Calculated properties

Compound & Space group & System & Theory & Lattice parameter a [Å] & c [Å] & Mass density [g/cc] & Average nearest-neighbor distance [Å] & Minimum distance from Se to its nearest neighbors [Å] & d_max from Se to its first coordination shell [Å] \\
\hline
trigonal Zn2SeTe & No. 156 & -1.2% [0001] uniaxial strain & r2SCAN & 4.172 & 20.26 & 5.502 & 2.506 & 2.442 & 2.515 \\